Computed values

- Mo2IrRh (P4/mmm): r2SCAN-L V/N 14.9 A^3/atom
- KTlS (No. 156): HSE06 V/N 32.9 A^3/atom
- V₃InO₆ (No. 146): PBEsol elastic stiffness constant C13 177.1 GPa, elastic stiffness constant C33 241.1 GPa, elastic stiffness constant C44 82.43 GPa, largest atomic spin magnetic moment 1.625 Bohr magnetons, ν_VRH 0.365, polycrystalline P-wave velocity 7.189 km s⁻¹
- BaMoSe₄ (No. 88): TASK hole effective mass mh* harmonically averaged over directions 1.014 mₑ